## monoclinic CaGe₂F₆ [C2/c]
r2SCAN results
electron m* at 11° relative to the a axis: 1.1 m_0
effective electron mass at 11° to the ab-plane normal: 2.5 m_0
effective electron mass in the b direction: 3.9 m_0

## monoclinic BaCdSn₂F₈ [P2/m]
r2SCAN+rVV10 results
me* along c: 0.42 m_0
effective electron mass in the b direction: 1.3 m_0
conduction-band effective mass along a: 2.4 m_0

## tetragonal Cs₂AgAuCl₆ [I4/mmm]
r2SCAN+rVV10 results
electron eff. mass (ab plane): 0.27 m_0

## tetragonal Rb₃MnCl₅ [I4/mcm]
r2SCAN+U+rVV10 results
electron eff. mass (ab plane): 26 m_0
me* along c: 25 m_0

## trigonal Na₃ReO₅ [P3₁21]
r2SCAN results
electron eff. mass (ab plane): 7.6 m_0
me* along c: 23 m_0

## Rb2PbCoO4 [I-4]
r2SCAN+U results
electron eff. mass (ab plane): 0.45 m_0
me* along c: 0.25 m_0

## monoclinic Ra₂BiCmO₆ [C2/m]
r2SCAN results
electron effective mass perpendicular to the bc plane: 0.27 m_0
effective electron mass in the b direction: 0.30 m_0
me* along c: 0.30 m_0

## monoclinic ordered BaAs₀.₅P₀.₅ [Cm]
r2SCAN+rVV10 results
effective electron mass in the b direction: 0.47 m_0
electron effective mass along a direction 17° from [101̄]: 0.55 m_0
electron effective mass along a direction 26° from [101]: 1.9 m_0

## monoclinic Ca₂Ni₃O₈ [C2/m]
r2SCAN+U results
effective electron mass in the b direction: 1.0 m_0
electron m* at 2° relative to the a axis: 2.3 m_0
effective electron mass at 2° to the ab-plane normal: 14 m_0

## triclinic CuAl₃Se₅ [P1]
r2SCAN results
electron effective mass at 21° from the normal to the ac plane: 0.20 m_0
electron m* at 6° relative to the a axis: 0.21 m_0
effective electron mass at 21° to the ab-plane normal: 0.23 m_0

## tetragonal YAgOSe [P4/nmm]
r2SCAN results
electron eff. mass (ab plane): 0.26 m_0
me* along c: 0.33 m_0

## monoclinic CuTaO₃ [C2/m]
r2SCAN results
effective electron mass in the b direction: 2.0 m_0
electron effective mass along a direction 3° from [101̄]: 5.1 m_0
electron effective mass along a direction 23° from [101]: 28 m_0

## monoclinic Rb₂GaPu₃O₁₂ [C2/m]
r2SCAN results
effective electron mass at 27° to the ab-plane normal: 3.5 m_0
effective electron mass in the b direction: 7.2 m_0
electron effective mass along a direction 5° from [101̄]: 8.0 m_0

## monoclinic C₁₀H₁₂Co₂N₂O₁₀ [P2₁/c]
r2SCAN+rVV10 results
me* along c: 9.9 m_0
electron effective mass perpendicular to the bc plane: 44 m_0
effective electron mass in the b direction: 47 m_0

## orthorhombic KCaCd₂F₈ [Pmmm]
r2SCAN results
effective electron mass in the b direction: 1.3 m_0
conduction-band effective mass along a: 3.1 m_0

## rhombohedral CaMg₂WO₆ [R3]
r2SCAN results
electron eff. mass (ab plane): 5.9 m_0
me* along c: 4.6 m_0